{"compound": "Ba3Sr3ZrO8", "space_group": "C2/m, No. 12", "method": "rSCAN", "electron effective mass [electron masses]": 0.63}
{"compound": "scandium sesquitelluride (Sc2Te3)", "space_group": "R-3c, No. 167", "method": "AM05", "hole mass (harmonic mean over directions) [m_e]": 0.148}
{"compound": "SnGe7Se7Te", "space_group": "Pmm2", "system": "neutral Se vacancy (site 3 of 5), 32-atom cell", "method": "r²SCAN", "mean outward shift of the defect site's first shell of neighbours [Å]": -0.079, "largest shift of a host atom [Å]": 0.246}
{"compound": "ScPd5Ge2", "space_group": "Immm, No. 71", "method": "AM05", "density of states within about 0.4 eV of the Fermi level [states/eV per atom]": 0.456}
{"compound": "Rh2Au3Zn4(11-20)", "space_group": "P-3m1, No. 164", "system": "8.6 Å thick film", "method": "r2SCAN+SOC", "computed band gap [eV]": 0.00}
{"compound": "CoCu2", "space_group": "P-6m2, No. 187", "method": "r2SCAN+rVV10", "computed band gap [eV]": 0.00}
{"compound": "SiN2(001)", "space_group": "Pa-3, No. 205", "system": "6.7 Å thick film", "method": "HSEsol", "electron affinity [eV]": 2.07}
{"compound": "CaPtIn5", "space_group": "P4/mmm, No. 123", "system": "Pt-site Zn, sublattice concentration 1/4", "method": "PET-OMat-S (machine-learned potential)", "substitution energy [eV]": 1.64}
{"compound": "Sn4Bi2P", "space_group": "R-3m, No. 166", "method": "GGA-PBEsol", "density of states within about 0.2 eV of the Fermi level [states/eV per atom]": 0.451, "shear modulus (Hill average) [GPa]": 21.33, "Young's modulus (Hill average) [GPa]": 55.92, "elastic constant C11 [GPa]": 82.43, "elastic constant C12 [GPa]": 37.27, "elastic constant C13 [GPa]": 36.38}
{"compound": "NbFeSe2", "space_group": "P21/c, No. 14", "system": "isolated sheet, 2-layer stack", "method": "rVV10", "work function [eV]": 4.75}
{"compound": "InBiS2", "space_group": "C2/m, No. 12", "method": "r²SCAN", "lattice constant a [Å]": 17.02, "lattice constant b [Å]": 3.763, "lattice constant c [Å]": 6.535, "density [g/cm³]": 6.204, "mean distance to the nearest neighbour [Å]": 2.642, "β of the conventional cell [°]": 97.11}
{"compound": "silver indium ditelluride (AgInTe2)", "space_group": "Pna21, No. 33", "system": "(010) surface plane, 4.5 Å thick film", "method": "GGA-PBEsol", "ionization energy [eV]": 5.38}
{"compound": "YPt2In(100)", "space_group": "P21/m, No. 11", "system": "10.5 Å thick film", "method": "WC", "remark": "doubtful", "density of states within about 0.2 eV of the Fermi level [states/eV per atom]": 0.503}
{"compound": "Fe2Pt2PdNi2", "space_group": "C2/m", "method": "r²SCAN", "density of states within about 0.2 eV of the Fermi level [states/eV per atom]": 0.764, "spin polarisation near the Fermi level [%]": -65.00, "largest spin moment on one atom [μB]": 3.202}
{"compound": "SnHgS2", "space_group": "P3m1, No. 156", "system": "S-site As (site 1 of 2), sublattice concentration 1/18", "method": "PET-OMat-S (machine-learned potential)", "substitution energy [eV]": 1.30}
{"compound": "Ca2PbSnO6(010)", "space_group": "P21/c, No. 14", "system": "11.6 Å thick film", "method": "r2SCAN+rVV10", "electron affinity [eV]": 5.14}
{"compound": "PtAl4Si(10-10)", "space_group": "R-3m, No. 166", "system": "4.9 Å thick film", "method": "GGA-PBEsol", "density of states within about 0.2 eV of the Fermi level [states/eV per atom]": 0.461}
{"compound": "ScAu3", "space_group": "Pmmn", "system": "(100) surface, 9.6 Å film", "method": "WC", "density of states within about 0.2 eV of the Fermi level [states/eV per atom]": 0.487}
{"compound": "YPdNiIn", "space_group": "F-43m", "system": "(110) surface, 4.6 Å film", "method": "r2SCAN+rVV10", "surface energy [J/m²]": 1.22}
{"compound": "Au6AgSn5", "space_group": "Pm, No. 6", "system": "neutral Sn vacancy (site 5 of 5), 24 atoms per supercell", "method": "TPSS", "density of states within about 0.4 eV of the Fermi level [states/eV per atom]": 0.378}
{"compound": "gallium orthotantalate (GaTaO4)", "space_group": "Pna21, No. 33", "system": "(010) surface plane, 9.3 Å thick film", "method": "MACE-MPA-0 (machine-learned potential)", "surface energy [J/m²]": 1.44}
{"compound": "CsClF2", "space_group": "C2/m", "method": "r²SCAN", "volume [Å³ per atom]": 28.5}
{"compound": "Sc6NiGa5(010)", "space_group": "Cmmm, No. 65", "system": "13.9 Å thick film", "method": "BEEF-vdW", "remark": "doubtful: the result may have an error that comes from the set-up or the analysis", "work function [eV]": 3.97}
{"compound": "LiCaCoH6(110)", "space_group": "F-43m, No. 216", "system": "9.4 Å thick film", "method": "vdW-DF-C09", "electron affinity [eV]": 2.89}